DFT results

HISS predicts that a sheet of SnHgSe2 (two layers, parallel, Se over Se) (remark: doubtful) has an ionization potential of 4.44 eV. DFT (r2SCAN) gives a freestanding sheet of ZrSeHI (2L, parallel, top-layer Se over bottom-layer H) (remark: doubtful) an ionization potential of 3.03 eV. rev-vdW-DF2 predicts that a sheet of Ga2TeSe (remark: doubtful) has an ionization potential of 5.28 eV. HSE06+D3 gives a freestanding sheet of CaMgSbI (2L, parallel, top-layer I over bottom-layer Sb) an ionization potential of 5.58 eV.